Calculated properties

| compound | system | method | remark | avg. W 4f ΔBE (initial state, vs. electrode-interior avg.) [eV] | lowest initial-state W 4f chemical shift referenced to the mean peak position inside the electrode [eV] | maximum initial-state ΔEB(W 4f) relative to the mean EB inside the electrode [eV] |
|---|---|---|---|---|---|---|
| m-HfO2(010) between two W(110) contacts (5.6 extra O/nm²) | model's 8 W atoms bonded to ten W and one O in the electrode in a stack | PBEsol on r2SCAN geometries | atoms' shifts narrowly missed their lab check; one small model of the interface | 0.14 | -0.01 | 0.36 |
| amorphous SiO2 layer between (110)-oriented tungsten electrodes with an additional 1.8 oxygen atoms per square nanometre | model's 2 W atoms bonded to nine W, one O and one Si in the electrode in a stack | PBEsol on r2SCAN geometries | atoms' shifts narrowly missed their lab check; one small model of the interface; the stack has a lower, rebuilt form | 0.13 | 0.13 | 0.14 |
| amorphous Al2O3 layer between (110)-oriented tungsten electrodes with an additional 6.2 oxygen atoms per square nanometre | model's 4 W atoms bonded to nine W and one O in the electrode in a stack | PBEsol on r2SCAN geometries | atoms' shifts narrowly missed their lab check; one small model of the interface; the stack has a lower, rebuilt form | -0.01 | -0.13 | 0.14 |